DFT results

Formula  System  Theory  Remark  ¹⁷O C_Q [MHz]  Quadrupolar asymmetry parameter η_Q
InGaZnO4 (amorphous, low density, 5.53 g/cm³)  O atom (bonded to 1 In and 2 Ga; 2.73 Å from the defect) at an O vacancy holding two H (charge 0; as two H on metals; the missing O was bonded to 2 In and 2 Zn; nearest metals In at 2.0 Å, Zn at 2.2 Å, In at 2.3 Å, Zn at 2.5 Å and Zn at 3.5 Å)  DFT-r2SCAN  such values missed their lab check; a learned potential made the glass  5.46  0.52